Q: What does DD-PBE0 on HSE06 geometries give for Pd on Hf's site in monoclinic HfO2 (P21/c) (charge -3, spin 1/2, about C1 symmetry, nucleus: O with 2 Hf at 1.95 to 2.02 Å and 1 Pd at 2.15 Å, 2.15 Å from the atom with the most spin)?
A: The isotropic hyperfine parameter a for ¹⁷O is -56.5 MHz, the ¹⁷O anisotropic hfi parameter (A∥ − a)/2 is -8.01 MHz, the eQV_zz/h at the ¹⁷O nucleus is -1.15 MHz and the site spin magnetisation (Voronoi-cell integration) is 0.053 electrons.